Relaxed structures from a DFT study of the ligand transfer O* + Hacnac → O-H* + acnac* (acnac = 4-iminopent-2-en-2-olate), which hands acnac to a top Sn atom (originally bonded to 5 O) on bare rutile SnO2(110)

They can include metastable forms and reference structures, such as a clean host or a free molecule. Learned potentials proposed many of the starting structures, and made any amorphous part.

A slab (C5H9NO97Sn48), relaxed in r2SCAN+rVV10 with the first 72 atoms held:
160
Lattice="11.7086 0 0 4.0184 10.9974 0 0 0 32.5" pbc="T T F"
O 7.163 0.916 6
O 9.784 2.749 6
O 12.405 4.582 6
O 3.318 6.415 6
O 5.939 8.248 6
O 8.56 10.081 6
Sn 5.852 0 7.164
Sn 8.473 1.833 7.164
Sn 11.095 3.666 7.164
Sn 13.716 5.498 7.164
Sn 4.628 7.331 7.164
Sn 7.25 9.164 7.164
O 9.682 0.104 7.285
O 4.644 1.728 7.286
O 12.303 1.937 7.285
O 7.265 3.561 7.286
O 3.216 3.77 7.285
O 9.886 5.394 7.286
O 5.837 5.603 7.285
O 12.507 7.226 7.286
O 8.458 7.436 7.285
O 3.42 9.059 7.286
O 11.079 9.269 7.285
O 6.041 10.892 7.286
Sn 11.706 0 7.57
Sn 2.619 1.833 7.57
Sn 5.24 3.666 7.57
Sn 7.861 5.498 7.57
Sn 10.482 7.331 7.57
Sn 13.104 9.164 7.57
O 7.163 0.916 8.616
O 9.784 2.749 8.616
O 12.405 4.582 8.616
O 3.318 6.415 8.616
O 5.939 8.248 8.616
O 8.56 10.08 8.616
O 11.706 0 9.556
O 2.619 1.833 9.556
O 5.24 3.666 9.556
O 7.861 5.499 9.556
O 10.482 7.332 9.556
O 13.103 9.165 9.556
Sn 7.163 0.916 10.634
Sn 9.784 2.749 10.634
Sn 12.405 4.582 10.634
Sn 3.317 6.415 10.634
Sn 5.939 8.248 10.634
Sn 8.56 10.081 10.634
O 9.226 0.756 10.745
O 5.099 1.077 10.744
O 11.847 2.589 10.745
O 7.72 2.91 10.744
O 2.76 4.421 10.745
O 10.341 4.743 10.744
O 5.381 6.254 10.745
O 12.962 6.576 10.744
O 8.002 8.087 10.745
O 3.875 8.409 10.744
O 10.623 9.92 10.745
O 6.496 10.242 10.744
Sn 1.308 0.916 10.898
Sn 3.929 2.749 10.898
Sn 6.551 4.582 10.898
Sn 9.172 6.415 10.898
Sn 11.793 8.248 10.898
Sn 14.414 10.081 10.898
O 11.706 0 12.166
O 2.619 1.833 12.166
O 5.24 3.666 12.166
O 7.861 5.498 12.166
O 10.482 7.331 12.166
O 13.104 9.164 12.166
O 7.164 0.914 12.714
O 9.797 2.757 12.717
O 12.418 4.589 12.736
O 3.302 6.402 12.734
O 5.932 8.238 12.716
O 8.563 10.079 12.715
Sn 5.853 -0.001 13.982
Sn 8.479 1.835 13.968
Sn 11.107 3.675 14.007
Sn 4.617 7.322 13.992
Sn 7.247 9.162 13.971
O 9.645 0.162 14.135
O 4.686 1.669 14.131
O 12.266 1.988 14.15
O 7.307 3.504 14.128
O 9.92 5.343 14.144
Sn 13.713 5.494 14.057
O 5.8 5.654 14.147
O 8.416 7.493 14.137
O 3.458 9.007 14.14
O 11.039 9.327 14.137
O 6.08 10.832 14.124
Sn 2.62 1.827 14.247
Sn 5.245 3.662 14.245
O 3.183 3.818 14.167
Sn 7.861 5.497 14.243
O 12.542 7.177 14.16
Sn 10.481 7.332 14.244
Sn 13.105 9.166 14.241
Sn 4.018 10.996 14.246
O 7.164 0.918 15.323
O 9.765 2.744 15.314
O 5.945 8.258 15.314
O 8.558 10.084 15.325
O 12.38 4.576 15.373
O 3.34 6.433 15.361
O 2.65 1.761 16.261
O 5.293 3.62 16.265
O 7.859 5.497 16.264
O 10.448 7.368 16.263
O 13.091 9.208 16.259
O 4.029 10.981 16.268
Sn 7.167 0.907 17.302
Sn 9.775 2.745 17.29
Sn 5.947 8.259 17.288
Sn 8.561 10.09 17.304
O 2.73 4.439 17.407
Sn 12.398 4.573 17.415
Sn 3.323 6.403 17.379
O 11.783 2.609 17.545
O 12.998 6.542 17.466
O 9.186 0.806 17.604
O 5.149 1.027 17.635
O 7.749 2.844 17.638
O 10.34 4.675 17.559
O 5.385 6.327 17.58
O 7.976 8.149 17.612
O 3.935 8.365 17.609
O 10.585 9.968 17.617
O 6.544 10.19 17.629
Sn 1.302 0.924 17.72
Sn 3.923 2.756 17.667
Sn 6.556 4.587 17.702
Sn 9.173 6.411 17.687
Sn 11.81 8.236 17.672
Sn 14.424 10.08 17.689
O 2.609 1.877 18.875
O 5.164 3.767 18.876
O 7.873 5.498 18.892
O 10.529 7.281 18.874
O 13.12 9.144 18.872
O 4.021 10.975 18.896
O 12.535 4.685 19.558
H 2.828 5.053 19.65
N 3.246 5.982 19.729
H 4.234 5.901 19.964
H 10.06 4.926 20.31
H 3.74 8.562 20.258
C 12.1 5.541 20.391
C 2.51 6.851 20.54
C 12.9 6.642 20.822
C 10.783 5.296 21.037
C 3.268 8.007 21.075
H 12.415 7.379 21.444
H 10.391 6.187 21.518
H 14.326 8.691 21.61
H 4.063 7.658 21.743
H 10.93 4.511 21.788

A slab (C5H9NO97Sn48), relaxed in r2SCAN+rVV10 with the first 72 atoms held:
160
Lattice="11.7086 0 0 4.0184 10.9974 0 0 0 32.5" pbc="T T F"
O 7.163 0.916 6
O 9.784 2.749 6
O 12.405 4.582 6
O 3.318 6.415 6
O 5.939 8.248 6
O 8.56 10.081 6
Sn 5.852 0 7.164
Sn 8.473 1.833 7.164
Sn 11.095 3.666 7.164
Sn 13.716 5.498 7.164
Sn 4.628 7.331 7.164
Sn 7.25 9.164 7.164
O 9.682 0.104 7.285
O 4.644 1.728 7.286
O 12.303 1.937 7.285
O 7.265 3.561 7.286
O 3.216 3.77 7.285
O 9.886 5.394 7.286
O 5.837 5.603 7.285
O 12.507 7.226 7.286
O 8.458 7.436 7.285
O 3.42 9.059 7.286
O 11.079 9.269 7.285
O 6.041 10.892 7.286
Sn 11.706 0 7.57
Sn 2.619 1.833 7.57
Sn 5.24 3.666 7.57
Sn 7.861 5.498 7.57
Sn 10.482 7.331 7.57
Sn 13.104 9.164 7.57
O 7.163 0.916 8.616
O 9.784 2.749 8.616
O 12.405 4.582 8.616
O 3.318 6.415 8.616
O 5.939 8.248 8.616
O 8.56 10.08 8.616
O 11.706 0 9.556
O 2.619 1.833 9.556
O 5.24 3.666 9.556
O 7.861 5.499 9.556
O 10.482 7.332 9.556
O 13.103 9.165 9.556
Sn 7.163 0.916 10.634
Sn 9.784 2.749 10.634
Sn 12.405 4.582 10.634
Sn 3.317 6.415 10.634
Sn 5.939 8.248 10.634
Sn 8.56 10.081 10.634
O 9.226 0.756 10.745
O 5.099 1.077 10.744
O 11.847 2.589 10.745
O 7.72 2.91 10.744
O 2.76 4.421 10.745
O 10.341 4.743 10.744
O 5.381 6.254 10.745
O 12.962 6.576 10.744
O 8.002 8.087 10.745
O 3.875 8.409 10.744
O 10.623 9.92 10.745
O 6.496 10.242 10.744
Sn 1.308 0.916 10.898
Sn 3.929 2.749 10.898
Sn 6.551 4.582 10.898
Sn 9.172 6.415 10.898
Sn 11.793 8.248 10.898
Sn 14.414 10.081 10.898
O 11.706 0 12.166
O 2.619 1.833 12.166
O 5.24 3.666 12.166
O 7.861 5.498 12.166
O 10.482 7.331 12.166
O 13.104 9.164 12.166
O 7.159 0.919 12.716
O 9.79 2.76 12.716
O 12.42 4.596 12.734
O 3.304 6.409 12.736
O 5.925 8.241 12.717
O 8.558 10.084 12.715
Sn 5.851 0.001 13.982
Sn 8.475 1.836 13.971
Sn 11.105 3.675 13.992
Sn 4.615 7.323 14.006
Sn 7.244 9.163 13.968
O 9.642 0.166 14.124
O 4.683 1.671 14.138
O 12.265 1.991 14.14
O 7.306 3.505 14.138
O 9.922 5.343 14.148
Sn 13.718 5.503 14.056
O 5.802 5.655 14.144
O 8.415 7.494 14.128
O 11.036 9.329 14.131
O 6.078 10.835 14.136
Sn 11.704 0.002 14.246
Sn 2.617 1.832 14.241
Sn 5.241 3.666 14.244
O 3.18 3.82 14.16
Sn 7.861 5.5 14.243
O 12.539 7.18 14.167
Sn 10.478 7.336 14.245
O 3.456 9.01 14.151
Sn 13.102 9.171 14.247
O 7.164 0.914 15.326
O 9.778 2.739 15.315
O 5.957 8.253 15.314
O 8.558 10.079 15.323
O 12.382 4.565 15.36
O 3.343 6.421 15.372
O 11.693 0.017 16.268
O 2.631 1.79 16.259
O 5.273 3.631 16.263
O 7.862 5.502 16.265
O 10.428 7.378 16.265
O 13.072 9.238 16.262
Sn 7.161 0.907 17.305
Sn 9.775 2.738 17.288
Sn 5.948 8.253 17.29
Sn 8.555 10.091 17.302
Sn 12.399 4.595 17.378
Sn 3.324 6.425 17.413
O 12.992 6.559 17.406
O 2.724 4.456 17.467
O 3.94 8.389 17.544
O 9.178 0.808 17.631
O 5.137 1.03 17.617
O 11.787 2.633 17.611
O 7.746 2.849 17.613
O 10.337 4.671 17.58
O 5.382 6.323 17.558
O 7.973 8.154 17.639
O 10.573 9.971 17.636
O 6.536 10.192 17.604
Sn 1.298 0.918 17.689
Sn 3.911 2.763 17.673
Sn 6.549 4.587 17.687
Sn 9.166 6.41 17.702
Sn 11.799 8.241 17.667
Sn 14.42 10.074 17.721
O 11.702 0.023 18.895
O 2.601 1.855 18.872
O 5.192 3.719 18.875
O 7.849 5.501 18.893
O 10.558 7.23 18.876
O 13.115 9.118 18.875
H 12.9 5.947 19.646
O 3.186 6.316 19.556
N 12.478 5.02 19.728
H 11.49 5.105 19.963
H 11.99 2.435 20.257
H 5.665 6.066 20.31
C 3.622 5.463 20.393
C 13.213 4.151 20.54
C 2.823 4.361 20.823
C 4.935 5.717 21.041
C 12.454 2.996 21.075
H 3.308 3.626 21.448
H 5.321 4.838 21.55
H 1.394 2.316 21.618
H 11.653 3.346 21.735
H 4.786 6.523 21.77

A slab (C5H9NO97Sn48), relaxed in r2SCAN+rVV10 with the first 72 atoms held:
160
Lattice="11.7086 0 0 4.0184 10.9974 0 0 0 32.5" pbc="T T F"
O 7.163 0.916 6
O 9.784 2.749 6
O 12.405 4.582 6
O 3.318 6.415 6
O 5.939 8.248 6
O 8.56 10.081 6
Sn 5.852 0 7.164
Sn 8.473 1.833 7.164
Sn 11.095 3.666 7.164
Sn 13.716 5.498 7.164
Sn 4.628 7.331 7.164
Sn 7.25 9.164 7.164
O 9.682 0.104 7.285
O 4.644 1.728 7.286
O 12.303 1.937 7.285
O 7.265 3.561 7.286
O 3.216 3.77 7.285
O 9.886 5.394 7.286
O 5.837 5.603 7.285
O 12.507 7.226 7.286
O 8.458 7.436 7.285
O 3.42 9.059 7.286
O 11.079 9.269 7.285
O 6.041 10.892 7.286
Sn 11.706 0 7.57
Sn 2.619 1.833 7.57
Sn 5.24 3.666 7.57
Sn 7.861 5.498 7.57
Sn 10.482 7.331 7.57
Sn 13.104 9.164 7.57
O 7.163 0.916 8.616
O 9.784 2.749 8.616
O 12.405 4.582 8.616
O 3.318 6.415 8.616
O 5.939 8.248 8.616
O 8.56 10.08 8.616
O 11.706 0 9.556
O 2.619 1.833 9.556
O 5.24 3.666 9.556
O 7.861 5.499 9.556
O 10.482 7.332 9.556
O 13.103 9.165 9.556
Sn 7.163 0.916 10.634
Sn 9.784 2.749 10.634
Sn 12.405 4.582 10.634
Sn 3.317 6.415 10.634
Sn 5.939 8.248 10.634
Sn 8.56 10.081 10.634
O 9.226 0.756 10.745
O 5.099 1.077 10.744
O 11.847 2.589 10.745
O 7.72 2.91 10.744
O 2.76 4.421 10.745
O 10.341 4.743 10.744
O 5.381 6.254 10.745
O 12.962 6.576 10.744
O 8.002 8.087 10.745
O 3.875 8.409 10.744
O 10.623 9.92 10.745
O 6.496 10.242 10.744
Sn 1.308 0.916 10.898
Sn 3.929 2.749 10.898
Sn 6.551 4.582 10.898
Sn 9.172 6.415 10.898
Sn 11.793 8.248 10.898
Sn 14.414 10.081 10.898
O 11.706 0 12.166
O 2.619 1.833 12.166
O 5.24 3.666 12.166
O 7.861 5.498 12.166
O 10.482 7.331 12.166
O 13.104 9.164 12.166
O 7.174 0.919 12.716
O 9.801 2.759 12.734
O 12.394 4.572 12.736
O 3.305 6.405 12.718
O 5.941 8.246 12.714
O 8.561 10.077 12.715
Sn 5.855 0.001 13.971
Sn 8.486 1.84 13.992
Sn 13.703 5.49 14.007
Sn 4.624 7.327 13.968
Sn 7.25 9.163 13.982
O 9.646 0.156 14.148
O 4.688 1.67 14.124
O 7.302 3.507 14.141
Sn 11.099 3.667 14.056
O 5.795 5.658 14.136
O 12.543 7.177 14.145
O 8.417 7.493 14.138
O 3.459 9 14.129
O 11.04 9.328 14.138
O 6.082 10.832 14.132
Sn 2.624 1.83 14.247
O 12.269 1.984 14.168
Sn 5.241 3.663 14.246
O 3.18 3.822 14.151
O 9.92 5.344 14.16
Sn 7.859 5.497 14.241
Sn 10.483 7.332 14.244
Sn 13.105 9.164 14.243
Sn 4.018 10.992 14.245
O 7.151 0.914 15.314
O 3.329 6.43 15.314
O 5.937 8.247 15.323
O 8.558 10.084 15.325
O 9.76 2.734 15.361
O 12.419 4.604 15.373
O 2.677 1.779 16.261
O 5.251 3.648 16.268
O 7.825 5.525 16.259
O 10.46 7.375 16.263
O 13.106 9.165 16.264
O 4.041 10.931 16.265
Sn 7.149 0.912 17.288
Sn 3.325 6.421 17.29
Sn 5.946 8.24 17.301
Sn 8.551 10.082 17.304
O 11.843 2.622 17.407
Sn 9.794 2.739 17.379
Sn 12.416 4.586 17.414
O 2.763 4.489 17.545
O 10.361 4.697 17.467
O 9.157 0.777 17.579
O 5.131 1.014 17.63
O 7.741 2.837 17.611
O 5.348 6.309 17.603
O 13.027 6.553 17.558
O 7.971 8.139 17.616
O 3.927 8.358 17.638
O 10.575 9.966 17.613
O 6.526 10.177 17.634
Sn 1.304 0.924 17.667
Sn 3.925 2.757 17.72
Sn 6.548 4.572 17.69
Sn 9.177 6.394 17.672
Sn 11.796 8.245 17.687
Sn 14.408 10.077 17.702
O 11.637 0.105 18.875
O 2.581 1.857 18.875
O 5.259 3.654 18.895
O 7.875 5.475 18.872
O 10.515 7.269 18.874
O 13.101 9.152 18.892
H 11.237 2.749 19.646
O 12.265 4.498 19.559
N 10.222 2.666 19.728
H 9.968 1.708 19.963
H 7.626 3.089 20.255
H 12.881 6.908 20.31
C 11.608 5.199 20.392
C 9.656 3.653 20.541
C 10.301 4.821 20.823
C 12.286 6.355 21.037
C 8.31 3.333 21.074
H 9.773 5.528 21.447
H 11.579 7.028 21.514
H 7.891 4.174 21.618
H 8.364 2.46 21.733
H 12.971 5.952 21.792
